DFT results

We ran r2SCAN on the (110) face of tetragonal Ti2TcBe [P4/mmm] and found that its work function is 4.6 eV.
We ran r2SCAN+D4 on the (0001) face of trigonal Hf2GeTe2 [P-3c1] and found that its work function is 5.1 eV.
We ran r2SCAN on the (0001) face of hexagonal In3Zr6N4 [P-6m2] and found that its work function is 4.0 eV.
We ran r2SCAN on the (0001) face of rhombohedral W2Pt2C [R-3m] and found that its work function is 4.9 eV.
We ran r2SCAN on the (01-13) face of trigonal Zr9O2N4 [P-3c1] and found that its work function is 2.9 eV.
When the (10-1) face of monoclinic Ti5TaC6 [C2/m] is calculated with r2SCAN, the work function is 4.2 eV.
We ran r2SCAN on the (010) face of orthorhombic Ta3Fe4AlSb2 [Imm2] (no spin) and found that its work function is 4.2 eV.
We ran r2SCAN on the (0001) surface of NaLuPt6Au2B2 [P6/mmm] and found that its work function is 4.1 eV.
We ran r2SCAN+rVV10 on the (100) surface of In5Bi3O [I4/mcm] and found that its work function is 4.2 eV.
When the (10-11) face of hexagonal ScRu3Be2Al6 [P6/mmm] is calculated with r2SCAN, the work function is 3.9 eV.
When the (132) face of monoclinic Ti9N7 [C2/m] is calculated with r2SCAN, the work function is 3.0 eV.
We ran r2SCAN on the (103) face of tetragonal HfNi2Si2 [I4/mmm] (no spin) and found that its work function is 4.5 eV.
We ran r2SCAN on the (11-20) face of hexagonal WSe [P63/m] and found that its work function is 5.4 eV.
We ran r2SCAN on the (001) surface of FeCo2Si3 [P212121] and found that its work function is 4.5 eV.
We ran PBEsol on the (10-11) surface of ThRuZnH2 [P63/mmc] and found that its work function is 3.5 eV.
When the (112) face of orthorhombic ScFeB2 [Pnma] is calculated with r2SCAN, the work function is 4.1 eV.
We ran r2SCAN on the (001) surface of RhGe [Pnma] and found that its work function is 4.5 eV.
We ran r2SCAN on the (100) surface of Ni20Sn3B6 [Fm-3m] (no spin) and found that its work function is 4.7 eV.
We ran r2SCAN on the (331) face of cubic Th2Pd6B [Fm-3m] and found that its work function is 4.1 eV.
We ran r2SCAN+rVV10 on the (001) face of tetragonal Rb2Sr2Nb3O10 [I4/mmm] and found that its work function is 1.7 eV.
When the (10-12) face of hexagonal Hf5Si3 [P63/mcm] is calculated with r2SCAN, the work function is 4.0 eV.
When the (110) surface of ScCuAl2 [Fm-3m] is calculated with r2SCAN, the work function is 3.4 eV.
When the (111) face of cubic SmPd2Pb [Fm-3m] is calculated with r2SCAN, the work function is 4.2 eV.
We ran r2SCAN+rVV10 on the (210) face of tetragonal HfTe4 [P4/mcc] and found that its work function is 4.6 eV.